Simulation summary

Within r2SCAN ΔSCF on r2SCAN+rVV10 geometries, a C atom (in C4H13N2Si; bonded to 3 H and N; one of 4 alike) of reacted SiH(NMe2)3 (split into C4H13N2Si (on O) and C2H6N (on Si)) on dehydrated a-SiO2 surface carrying free OH groups (1.4 per nm²) alongside strained, exposed Si atoms (adsorbate coverage of 0.69 per nm²) (remark: its lab check passed, but had no case like this; one small patch, and a learned potential made the glass; the surface is metastable, as it has a lower form; other products may be lower) is found to have a core-level C 1s binding energy (from the vacuum level of the adsorbate-free surface, calibrated to one measured line) of 291.32 eV.

Within r2SCAN-D4//ωB97X-D3(BJ), the gas-phase dissociative ionization e⁻ + WO2H(OiPr) → WO2(OiPr) + H⁺ + 2 e⁻ (remark: not checked against measurements) is found to have a thermochemical threshold energy at 0 K of 17.03 eV.

Within r2SCAN with semicore states, an O atom (bonded to 1 In and 2 Ga at 1.86 to 2.18 Å) in amorphous In-Ga-Zn oxide (In:Ga:Zn = 2:2:1) (defect-free, quenched sample 6) (remark: such values missed their lab check; a learned potential made the glass; the sign means little, as η is near 1) is found to have a quadrupole coupling C_Q of ¹⁷O of 3.65 MHz.

Within ωB97M-V//ωB97X-D3(BJ), gaseous PdO2⁺ (cation of: palladium dioxide) (remark: spin-contaminated) is found to have a ground-state spin multiplicity of 2.

Within r2SCAN with semicore states, a Zn atom (bonded to 4 O at 1.96 to 2.04 Å) in low-density amorphous structure of InGaZnO4 at 4.75 grams per cubic centimetre (defect-free, melt-quenched sample 7) (remark: such values missed their lab check; a learned potential made the glass) is found to have a quadrupole coupling C_Q of ⁶⁷Zn of -13.1 MHz.

Mg on Si's site next to a vacancy of N in β-Si3N4 (P63/m) (on the N site with 3 Si neighbours at a mean 1.73 Å, net spin 0 μB at charge +1 and 1 μB at charge 0) was studied in DD-r2SCAN (remark: one charge is never the lowest (negative U); such values missed their lab check), where its relaxation energy (charge +1, from the geometry of charge 0) equals 1.80 eV, its Huang Rhys factor (charge +1, from the geometry of charge 0) equals 54, its effective phonon energy (charge +1, along the +1/0 configuration coordinate) equals 30 meV, its relaxation energy (charge 0, from the geometry of charge +1) equals 2.17 eV, its Huang Rhys factor (charge 0, from the geometry of charge +1) equals 51 and its effective phonon energy (charge 0, along the +1/0 configuration coordinate) equals 40 meV.

Within r2SCAN+rVV10, Mg-substituted wurtzite ZnO (50% of all cation sites) with neighboring c-plane cation layers filled one by one (no applied stress or strain, Zn24Mg24O48 cell, mono-domain) (remark: not checked against measurements) is found to have a piezoelectric constant e33 of 1.58 C/m², a piezoelectric constant e31 of -0.64 C/m², a piezoelectric constant e15 of -0.47 C/m² and a piezoelectric constant e31,f of a clamped film of -1.57 C/m².

Within PBE0-D3(BJ)//ωB97X-D3(BJ), gas-phase SnH3⁺ production via e⁻ + SnH3(SiH3) → SnH3⁺ + SiH3 + 2e⁻ (remark: not checked against measurements) is found to have a thermochemical threshold energy at 0 K of 10.41 eV.